Zn2GaMg (Pmma) was studied in HSE06 hybrid DFT, where its density of states within about 0.2 eV of the Fermi level equals 0.275 states/eV per atom.

BeCN2 (I-42d) was studied in DFT-LDA, where its calculated band gap equals 4.19 eV.

MgMn2B2 (I4/mmm) was studied in r2SCAN meta-GGA (remark: doubtful: it relaxed to a cell whose proportions differ from the given one's by over 8%), where its density of states within about 0.2 eV of the Fermi level equals 0.283 states/eV per atom, its spin polarisation near the Fermi level equals -28.37 %, its shear modulus (Hill average) equals 98.31 GPa, its Young's modulus (Hill average) equals 245.9 GPa, its elastic constant C11 equals 261.1 GPa and its elastic constant C12 equals 126.9 GPa.

Zn3S2Se (P6_3mc) (at 6 gigapascals) was studied in DFT (PBEsol), where its change in volume equals -6.808 %.